DFT results

Er2PdGa3 [Cm] by phonons alone in r2SCAN, at 300 K -> electron mean free path λ at 300 K (r2SCAN, with any SOC correction) 5.7 nm, intrinsic (phonon-limited) resistivity ρ at 300 K 42.22 μΩ cm
Sc2ZnN [Cmcm] by phonons alone in r2SCAN, at 300 K -> electron mean free path λ at 300 K (r2SCAN, with any SOC correction) 5.8 nm, phonon-limited electrical resistivity at 300 K (r2SCAN, including any spin-orbit correction) 40.48 μΩ cm
marcasite-type NiSb2 by the Boltzmann equation for a metal (on r2SCAN's electron-phonon coupling, with PBEsol's spin-orbit correction) -> electron mean free path λ at 300 K (r2SCAN, with any SOC correction) 11.8 nm, intrinsic (phonon-limited) resistivity ρ at 300 K 15.15 μΩ cm, r2SCAN square-wire resistivity ρ (w = 8 nm, T = 300 K, any SOC correction included) 27.1 μΩ cm, electron transport relaxation time τtr at 300 K (Drude model, r2SCAN, incl. any SOC correction) 15.1 fs, resistivity anisotropy ρ_max/ρ_min (r2SCAN, with any spin-orbit correction) 1.29, phonon-limited resistivity at 300 K along the most conductive direction (r2SCAN, with any spin-orbit correction) 13.06 μΩ cm
Pt2PdSi [Cmcm] by the Boltzmann equation for a metal (on r2SCAN's electron-phonon coupling, with PBEsol's spin-orbit correction) -> electron mean free path λ at 300 K (r2SCAN, with any SOC correction) 6.9 nm, intrinsic (phonon-limited) resistivity ρ at 300 K 19.55 μΩ cm, r2SCAN square-wire resistivity ρ (w = 8 nm, T = 300 K, any SOC correction included) 29.9 μΩ cm, electron transport relaxation time τtr at 300 K (Drude model, r2SCAN, incl. any SOC correction) 11.0 fs, resistivity anisotropy ρ_max/ρ_min (r2SCAN, with any spin-orbit correction) 1.23, phonon-limited resistivity at 300 K along the most conductive direction (r2SCAN, with any spin-orbit correction) 17.16 μΩ cm
ScTi4N5 [No. 87] by phonons alone in r2SCAN, at 300 K -> electron mean free path λ at 300 K (r2SCAN, with any SOC correction) 3.9 nm, phonon-limited electrical resistivity at 300 K (r2SCAN, including any spin-orbit correction) 21.76 μΩ cm
Y3ThN4 [No. 65] by the Boltzmann equation for a metal (on r2SCAN's electron-phonon coupling, with PBEsol's spin-orbit correction) -> electron mean free path λ at 300 K (r2SCAN, with any SOC correction) 11.9 nm, phonon-limited electrical resistivity at 300 K (r2SCAN, including any spin-orbit correction) 17.64 μΩ cm, r2SCAN square-wire resistivity ρ (w = 8 nm, T = 300 K, any SOC correction included) 38.3 μΩ cm, τ_Drude(300 K) 14.0 fs, resistivity anisotropy ρ_max/ρ_min (r2SCAN, with any spin-orbit correction) 1.06, phonon-limited resistivity at 300 K along the most conductive direction (r2SCAN, with any spin-orbit correction) 17.05 μΩ cm
Y4Al2O [No. 139] by phonons alone in r2SCAN, at 300 K -> electron mean free path λ at 300 K (r2SCAN, with any SOC correction) 6.5 nm, phonon-limited electrical resistivity at 300 K (r2SCAN, including any spin-orbit correction) 112.04 μΩ cm
Zr2Ga [I4/mcm] by phonons alone in r2SCAN, at 300 K -> electron mean free path λ at 300 K (r2SCAN, with any SOC correction) 3.4 nm, phonon-limited electrical resistivity at 300 K (r2SCAN, including any spin-orbit correction) 38.75 μΩ cm
CrSi2-type TaGe2 by the Boltzmann equation for a metal (on r2SCAN's electron-phonon coupling, with PBEsol's spin-orbit correction) -> electron mean free path λ at 300 K (r2SCAN, with any SOC correction) 5.5 nm, phonon-limited electrical resistivity at 300 K (r2SCAN, including any spin-orbit correction) 43.52 μΩ cm, r2SCAN square-wire resistivity ρ (w = 8 nm, T = 300 K, any SOC correction included) 56.6 μΩ cm, electron transport relaxation time τtr at 300 K (Drude model, r2SCAN, incl. any SOC correction) 7.8 fs, resistivity anisotropy ρ_max/ρ_min (r2SCAN, with any spin-orbit correction) 1.08, phonon-limited resistivity at 300 K along the most conductive direction (r2SCAN, with any spin-orbit correction) 41.33 μΩ cm
HfSb [No. 198] by the Boltzmann equation for a metal (on r2SCAN's electron-phonon coupling, with PBEsol's spin-orbit correction) -> electron mean free path λ at 300 K (r2SCAN, with any SOC correction) 8.7 nm, phonon-limited electrical resistivity at 300 K (r2SCAN, including any spin-orbit correction) 23.18 μΩ cm, r2SCAN square-wire resistivity ρ (w = 8 nm, T = 300 K, any SOC correction included) 43.2 μΩ cm, electron transport relaxation time τtr at 300 K (Drude model, r2SCAN, incl. any SOC correction) 13.7 fs, resistivity anisotropy ρ_max/ρ_min (r2SCAN, with any spin-orbit correction) 1.00, phonon-limited resistivity at 300 K along the most conductive direction (r2SCAN, with any spin-orbit correction) 23.18 μΩ cm
Ba2In7Ge [P-4m2] by phonons alone in r2SCAN, at 300 K -> electron mean free path λ at 300 K (r2SCAN, with any SOC correction) 8.6 nm, intrinsic (phonon-limited) resistivity ρ at 300 K 32.19 μΩ cm
Zr3C2N [P-3m1] by phonons alone in r2SCAN, at 300 K -> electron mean free path λ at 300 K (r2SCAN, with any SOC correction) 14.0 nm, phonon-limited electrical resistivity at 300 K (r2SCAN, including any spin-orbit correction) 12.21 μΩ cm
NaCuGe [I4/mmm] by phonons alone in r2SCAN, at 300 K -> electron mean free path λ at 300 K (r2SCAN, with any SOC correction) 17.4 nm, phonon-limited electrical resistivity at 300 K (r2SCAN, including any spin-orbit correction) 13.20 μΩ cm
Ta2NbC2 [No. 15] by the Boltzmann equation for a metal (on r2SCAN's electron-phonon coupling, with PBEsol's spin-orbit correction) -> electron mean free path λ at 300 K (r2SCAN, with any SOC correction) 7.4 nm, phonon-limited electrical resistivity at 300 K (r2SCAN, including any spin-orbit correction) 21.51 μΩ cm, r2SCAN square-wire resistivity ρ (w = 8 nm, T = 300 K, any SOC correction included) 40.5 μΩ cm, τ_Drude(300 K) 13.0 fs, resistivity anisotropy ρ_max/ρ_min (r2SCAN, with any spin-orbit correction) 4.77, phonon-limited resistivity at 300 K along the most conductive direction (r2SCAN, with any spin-orbit correction) 10.53 μΩ cm
Zr2ZnC [Cmcm] by phonons alone in r2SCAN, at 300 K -> electron mean free path λ at 300 K (r2SCAN, with any SOC correction) 6.5 nm, phonon-limited electrical resistivity at 300 K (r2SCAN, including any spin-orbit correction) 33.12 μΩ cm
ZrIn [P4/mmm] by phonons alone in r2SCAN, at 300 K -> electron mean free path λ at 300 K (r2SCAN, with any SOC correction) 8.8 nm, phonon-limited electrical resistivity at 300 K (r2SCAN, including any spin-orbit correction) 14.90 μΩ cm